DFT results

Formula	Symmetry	System	Theory	Remark	Result
AgAlCo	I4mm	-	DFT-PBEsol	doubtful	DOS near E_F (about ±0.2 eV) 0.497 states/eV per atom
hcp Ni	P63/mmc	(0001) surface, 6.1 Å film	DFT-PBE	-	DOS near E_F (about ±0.2 eV) 2.139 states/eV per atom; electron spin polarization in an energy window around E_F -84.13 %; largest on-site spin moment 0.675 Bohr magnetons
AlAuSn2	P-3m1	-	DFT-PBE	-	DOS near E_F (about ±0.2 eV) 0.384 states/eV per atom
body-centered tetragonal In	-	(001)-oriented surface, film thickness 11.2 Å	vdW-DF-cx	doubtful	DOS near E_F (about ±0.2 eV) 0.512 states/eV per atom
GeSiTi	Fdd2	-	DFT-PBEsol	-	DOS near E_F (about ±0.2 eV) 0.363 states/eV per atom
AgLi2Sn	Fm-3m	(110)-oriented surface, film thickness 8.9 Å	DFT-PBEsol	doubtful	DOS near E_F (about ±0.2 eV) 0.347 states/eV per atom
Al2NP	R-3m	(11-20)-oriented surface, film thickness 7.8 Å	DFT-r2SCAN	-	DOS near E_F (about ±0.2 eV) 0.248 states/eV per atom
Al2CuRu	Cmme	(110)-oriented surface, film thickness 6.4 Å	DFT-r2SCAN	-	DOS near E_F (about ±0.2 eV) 0.462 states/eV per atom
MnNiO2	P4/mmm	(110) surface, 6.5 Å film	DFT (LDA)	not the ground state; doubtful	DOS near E_F (about ±0.2 eV) 0.595 states/eV per atom; electron spin polarization in an energy window around E_F -20.00 %
CuPt	C2/m	(100)-oriented surface, film thickness 10.6 Å	DFT-r2SCAN	-	DOS near E_F (about ±0.2 eV) 0.789 states/eV per atom
Al	-	(111) slab, roughly 12 Å in thickness, outermost Al sites occupied by Ti	DFT (LDA)	-	DOS near E_F (about ±0.2 eV) 0.978 states/eV per atom; electron spin polarization in an energy window around E_F 21.79 %; largest on-site spin moment 0.610 Bohr magnetons
Li2PdIn	F-43m	(110) surface, 4.5 Å film	DFT-PBEsol	-	DOS near E_F (about ±0.2 eV) 0.358 states/eV per atom
GaMn	-	(110) slab, t_film ≈ 9 Å, surface ∥ parent {100}_cubic, outermost Ga → Pt	DFT-PBEsol	-	DOS near E_F (about ±0.2 eV) 0.651 states/eV per atom; electron spin polarization in an energy window around E_F -20.62 %; largest on-site spin moment 3.536 Bohr magnetons
FeSe	P4/nmm	nanosheet, 1L	revPBE	doubtful	DOS near E_F (about ±0.2 eV) 0.728 states/eV per atom
Co	-	(0001) slab, roughly 14 Å in thickness, outermost Co sites occupied by Pd	DFT-PBE	-	DOS near E_F (about ±0.2 eV) 1.051 states/eV per atom; electron spin polarization in an energy window around E_F -66.55 %; largest on-site spin moment 1.811 Bohr magnetons
ThSbTe	P4/nmm	(100) surface, 10.9 Å film	DFT-PBEsol	-	DOS near E_F (about ±0.2 eV) 0.638 states/eV per atom
FeGe2	I4/mcm	(101)-oriented surface, film thickness 7.5 Å	DFT-PBE	not the ground state	DOS near E_F (about ±0.2 eV) 0.577 states/eV per atom; electron spin polarization in an energy window around E_F -31.64 %; largest on-site spin moment 1.685 Bohr magnetons
As2Cu	Pnnm	(100)-oriented surface, film thickness 11.9 Å	PW91	-	DOS near E_F (about ±0.2 eV) 0.362 states/eV per atom
MgW	Cmmm	(100)-oriented surface, film thickness 6.7 Å	DFT (LDA)	-	DOS near E_F (about ±0.2 eV) 0.965 states/eV per atom
KNi2Se2	I4/mmm	(100)-oriented surface, film thickness 7.8 Å	BLYP	-	DOS near E_F (about ±0.2 eV) 1.329 states/eV per atom
β-tin-type InSb	-	-	DFT-PBE	-	DOS near E_F (about ±0.2 eV) 0.406 states/eV per atom; average band velocity magnitude at E_F 11.97 10⁵ m/s
L11 CuNi	-	(10-10)-oriented surface, film thickness 6.4 Å	DFT (LDA)	-	DOS near E_F (about ±0.2 eV) 1.235 states/eV per atom
CoFe2Ni	Pmmm	(110)-oriented surface, film thickness 4.1 Å	DFT-PBE	-	DOS near E_F (about ±0.2 eV) 1.049 states/eV per atom; electron spin polarization in an energy window around E_F -63.32 %; largest on-site spin moment 2.884 Bohr magnetons
WReS2Te2	Pm	-	DFT (LDA)	-	DOS near E_F (about ±0.2 eV) 0.439 states/eV per atom